Fm-3m HfN(100) on Fm-3m RbI(100) / r²SCAN+rVV10 (remark: this method failed a lab check: work of separation) / ideal work of separation 0.382 J m⁻²
Fm-3m Au(111) on P212121 Ag2SiO3(010) / r²SCAN+rVV10 (remark: this method failed a lab check: work of separation) / ideal work of separation 1.47 J m⁻²
CsCl-type TmTl(110)/hexagonal PtSn(10$\bar{1}$1) stack / r²SCAN+rVV10 / ideal work of separation 2.71 J m⁻² / shortest interatomic distance across the interface 2.65 Å / Φ(TmTl) − Φ(PtSn) -1.03 eV
Fm-3m PbF2(110) on I-42d CuInSe2(110) / r²SCAN+rVV10 / ideal work of separation 0.582 J m⁻² / shortest interatomic distance across the interface 2.12 Å / dipole potential step across the interface -0.995 eV
R-3m KDyS2(0001) on I4/mcm KN3(100) / r²SCAN+rVV10 / ideal work of separation 0.375 J m⁻² / shortest interatomic distance across the interface 2.77 Å / dipole potential step across the interface -2.10 eV
Fd-3m Ge(110) on P-43m Cu3TaTe4(110), fit 2 / r²SCAN+rVV10 / ideal work of separation 0.799 J m⁻² / shortest interatomic distance across the interface 2.35 Å / dipole potential step across the interface 0.649 eV
R-3m NaYS2(0001) on Pm-3m BaSnO3(100), fit 3 / r²SCAN+rVV10 / ideal work of separation 1.04 J m⁻² / shortest interatomic distance across the interface 2.25 Å / dipole potential step across the interface -1.78 eV
orthorhombic Sr$_2$Ta$_2$O$_7$(010)/cubic SrTiO$_3$(110) stack / r²SCAN+rVV10 / ideal work of separation 1.08 J m⁻² / shortest interatomic distance across the interface 2.39 Å / dipole potential step across the interface -0.313 eV
bcc Na(110)/D022 NbGa$_3$(001) stack, lattice match 3 / r²SCAN+rVV10 / ideal work of separation 1.20 J m⁻² / shortest interatomic distance across the interface 2.86 Å / Φ(Na) − Φ(NbGa$_3$) -1.71 eV
orthorhombic Ag$_2$SeO$_4$(001)/orthorhombic Ag$_2$SO$_4$(001) stack / r²SCAN+rVV10 / ideal work of separation 0.909 J m⁻² / shortest interatomic distance across the interface 2.38 Å / dipole potential step across the interface 0.231 eV
tetragonal ZnGeP$_2$(110)/tetragonal CuInS$_2$(110) stack / r²SCAN+rVV10 / ideal work of separation 1.62 J m⁻² / shortest interatomic distance across the interface 2.24 Å / dipole potential step across the interface 0.121 eV
face-centered cubic Ag(111)/trigonal CaCd$_2$P$_2$(10$\bar{1}$1) stack, lattice match 3 / r²SCAN+rVV10 (remark: this method failed a lab check: work of separation) / ideal work of separation 1.04 J m⁻²